First-principles data

* cubic Cs2ReI6 (cesium rhenium iodide) [Fm-3m]: r2SCAN+rVV10 CBM effective mass 1.26 m₀
* tetragonal ScHf2Si2 (scandium hafnium silicide) [P4/mbm]: DFT-r2SCAN net spin moment 0.1 Bohr magnetons per atom
* hexagonal BaTaS3 (barium tantalum sulfide) [P63/mmc]: r2SCAN+rVV10 lowest principal plasma energy 1.50 eV, solar absorptance of a flat surface 70 %, plasmonic quality factor −ε1/ε2 at 633 nm 0.00, 633 nm reflectivity 24 %
* hexagonal CuBeP (copper beryllium phosphide) [P63mc]: DFT-HSE06 calculated density 4.30 g/cm3
* cubic Rh-Cu-Be compound RhCuBe2 [Fm-3m]: DFT-PBEsol net spin moment 0.0 Bohr magnetons per atom
* rhombohedral PbTa2Te4 (lead tantalum telluride) [R-3m]: r2SCAN+rVV10 transport spin polarisation Pt (negative for minority spin) 0.0 %, r.m.s. velocity on the Fermi surface 3.84 10⁵ m/s, lowest intraband plasma frequency over all polarization directions 1.99 eV, resistivity × mean free path (ρλ) 21.5 10⁻¹⁶ Ω m², ρ × λ (best axis) 16.4 10⁻¹⁶ Ω m², ρλ along the worst axis 55.4 10⁻¹⁶ Ω m²
* tetragonal Ca-Tl-Pb compound CaTl2Pb [P4/mmm], wavelength: 532, thickness: 10: DFT-PBEsol colour coordinate b* 4, chroma 4, solar absorptance of a flat surface 19 %, visible light transmittance of a film 10 nm thick 28 %, hyperbolic bandwidth 0.00 eV, variation of reflectance R with polarisation at 532 nm 4 points
* cubic Cs2LiInF6 (cesium lithium indium fluoride) [Fm-3m]: DD-r2SCANH with spin-orbit coupling computed band gap 10.6 eV
* LaBiOS2 [P4/nmm]: r2SCAN+rVV10 calculated density 6.26 g/cm3, formation energy ΔEcp relative to the most competing phases -5 meV atom⁻¹, E_coh 5.14 eV atom⁻¹
* orthorhombic Ti5WCuGe (titanium tungsten copper germanide) [Pmm2]: DFT-PBEsol net spin moment 0.0 Bohr magnetons per atom
* alpha-zirconium nitride iodide: r2SCAN+rVV10 energy separation between the highest and second-highest valence bands at the VBM k-point 0.22 eV, minimum energy separation to the next conduction band for states near the CBM 1.66 eV, minimum VB1–VB2 splitting over states near the VBM 0.15 eV, energy separation between the CBM and the opposite-spin conduction band edge 0.00 eV, energy separation between the VBM and the opposite-spin valence band edge 0.00 eV, mean in-plane effective mass of electrons me* 0.31 m₀
* rhombohedral Ca-Pt-Ga compound Ca2Pt3Ga [R-3m]: DFT-r2SCAN atomic volume 18 Å^3/atom
* monoclinic AsCsSe2 [Cm]: an optimally tuned hybrid (PBE-based, with a spin-orbit correction) computed direct–fundamental bandgap difference (optimally tuned hybrid functional) 0.31 eV
* Zr3Bi [Pm-3n]: DFT-PBEsol ω_log 9.5 meV, defect-free London length λL 77 nm, coherence length ξ of the defect-free superconductor 12 nm, relative spread of the superconducting gap Δk across the Fermi surface 27 %, twice the first moment of the Eliashberg function α²F(ω) 230 meV²
* Cs2ZnF4 [Pnma]: r2SCAN, of the electrons alone, at long wavelengths optical refractive index 1.485, birefringence 0.015
* tetragonal LuCu2Si2 (lutetium copper silicide) [I4/mmm]: r2SCAN+rVV10 atomic volume 15 Å^3/atom